monoclinic HfO2 (P21/c), Ba on Hf's site next to Ba on Hf's site, charge -1, spin 1/2, about C1 symmetry, nucleus: Hf with 7 O at 2.03 to 2.23 Å, 6.57 Å from the atom with the most spin by PBEsol on HSE06 geometries (remark: this charge is never the stable one) → Voronoi spin population of the atom 0.001 electrons
monoclinic zirconium dioxide (P2₁/c), silver at the zirconium position, charge -2, spin 1/2, about C1 symmetry, nucleus: Ag with 4 O at 2.07 to 2.21 Å, part of the defect and with the most spin by DD-PBE0 on HSE06 geometries → Voronoi spin population of the atom 0.514 electrons